BeNa2O2 [Ibam] | hybrid DFT (HSE06) | calculated smallest direct band-gap energy Eg,dir 5.71 eV
AlZnAu4Sc2 [P4/mmm], (101) slab | DFT (r2SCAN) | electron work function 4.56 eV
Ga5Ge2 [Cmce] | DFT (r2SCAN) | net spin moment 0.00 Bohr magnetons per atom
Mg3SnP2Se2 [Pmc21] | DFT (r2SCAN) | net spin moment 0.00 Bohr magnetons per atom
Au3Sc2P4 [P-1] | r2SCAN+rVV10 | formation energy -0.59 eV atom⁻¹
InAu2LaO4 [P-1] | DFT (r2SCAN) | average volume per atom 15.5 Å³ per atom
Pd9NbY2 [P4/mmm] | DFT (r2SCAN) | net spin moment 0.00 Bohr magnetons per atom
Co2Ni2SeS7 [P1] | r2SCAN+Gutzwiller | Gutzwiller mass enhancement m*/m 1.19 | single-component local moment m_rms of the most magnetic site within the Gutzwiller approximation (GA) 1.30 Bohr magnetons
Zr2SnS6 [C2/m] | r2SCAN+rVV10 | net spin moment 0.00 Bohr magnetons per atom
Rh2S3 [R-3c], (11-20) slab | DFT (r2SCAN) | surface energy per unit area 1.15 J/m²
Sr2MgMn2As2O2 [I4/mmm], (106) surface | DFT (r2SCAN) (remark: may be polar) | surface energy per unit area 1.26 J/m²
CoZn2In [P21] | DFT (r2SCAN) | largest local moment 1.78 Bohr magnetons | magnetization 0.28 T | spin polarization ratio at the Fermi energy (absolute value) 23 % | magnetic energy difference ΔE = E_other − EFM (lowest-energy other order) 4 meV per magnetic atom
PtSrAs2O5 [Pnma] | DFT (r2SCAN) | crystallographic density Dx 6.14 g/cm3 | formation energy ΔEcp relative to the most competing phases 8 meV atom⁻¹ | atomisation energy per atom 4.80 eV atom⁻¹
TlAsO3 [R-3] | hybrid DFT (HSE06) | calculated Eg 3.82 eV
Bi2SbSe5 [P2/m] | r2SCAN+rVV10 | average volume per atom 28.9 Å³ per atom
Cs2MoO5 [P1] | DFT (r2SCAN) | average volume per atom 21.3 Å³ per atom